Calculations on Fe3Ni4Ga (P4/mmm) with SevenNet-0 (machine-learned potential) yield a bulk modulus K of 158 GPa.